According to HSE, Ca₂Ga₃LaPdPt₂ [Amm2] (pressure: 3 GPa) has a near-Fermi-level density of states (DOS, window half-width ≈ 0.2 eV) of 0.432 states/eV per atom.

According to vdW-DF2, AgCuAu3Sn3 [P3m1] has a near-Fermi-level density of states (DOS, window half-width ≈ 0.2 eV) of 0.368 states/eV per atom.